First-principles data

| Crystal | Symmetry | System | Theory | Remark | Result |
|---|---|---|---|---|---|
| Rh3Zn2Sb | P-3m1, trigonal | [11-20] axis strained uniaxially by +3% | HSE06 | - | density of states within about 0.2 eV of the Fermi energy 0.346 states/eV per atom; axial stress under uniaxial loading (tensile positive) 6.291 GPa |
| Y3CuZn3Si2 | P-62m, hexagonal | - | WC | - | density of states within about 0.2 eV of the Fermi energy 0.290 states/eV per atom |
| Ti4ZnAlN2 | P-6m2, hexagonal | - | rVV10 | - | density of states within about 0.2 eV of the Fermi energy 0.441 states/eV per atom |
| eta-AuSn4 | Ccce | +0.8% uniaxial strain along [001] | r²SCAN | - | density of states within about 0.2 eV of the Fermi energy 0.405 states/eV per atom; total energy per atom referenced to zero strain 0.445 meV per atom; axial stress under uniaxial loading (tensile positive) 0.622 GPa |
| TaNbV3 | Cm, monoclinic | at a pressure of 3 GPa | optB86b-vdW | - | density of states within about 0.2 eV of the Fermi energy 1.522 states/eV per atom |
| In2Ga2N3As | Pmm2, orthorhombic | +3.6% biaxial strain parallel to (010) | HSE03 | - | density of states within about 0.2 eV of the Fermi energy 0.102 states/eV per atom; total energy per atom referenced to zero strain 28.60 meV per atom; ⟨σ_∥⟩ (tension positive) 7.635 GPa |
| inverse Heusler Mn2FeGa | F-43m, cubic | -2% biaxial strain parallel to (001) | GGA-PBEsol | doubtful | density of states within about 0.2 eV of the Fermi energy 0.950 states/eV per atom; Fermi-surface average of v_F 1.345 10⁵ m/s; spin polarization near E_F 87.36 %; largest local spin magnetic moment μ_spin 2.498 Bohr magnetons; total energy per atom referenced to zero strain 4.129 meV per atom; ⟨σ_∥⟩ (tension positive) -3.055 GPa |
| La2PdIrIn4 | Amm2, orthorhombic | - | GGA-PBEsol | - | density of states within about 0.2 eV of the Fermi energy 0.630 states/eV per atom |